DFT results

Formula	Case	Method	Remark	Base-10 logarithm of the gas permeability of that cell in mol/(m·s·Pa) at 25 °C in the dilute limit	Base-10 logarithm of the gas permeability of that cell in mol/(m·s·Pa) at 200 °C in the dilute limit	Base-10 logarithm of the gas permeability of that cell in mol/(m·s·Pa) at 400 °C in the dilute limit	Base-10 logarithm of the gas permeability of that cell in mol/(m·s·Pa) at 900 °C in the dilute limit
densified amorphous SiO2	one Cl2 molecule, at one cell's bottleneck, in a ring of 8 Si and 8 O atoms, centred 2.12 Å from the nearest atom of the undisturbed glass, closest contact Cl to O 2.65 Å	transition-state theory on r2SCAN+rVV10	not checked against measurements; the glass is a bond-switching model; for the intact gas, which may also react with the glass; a lower path may be missing; uncertain by an order of magnitude or more; a real film may be far more permeable	-78.3	-55.5	-43.9	-32.1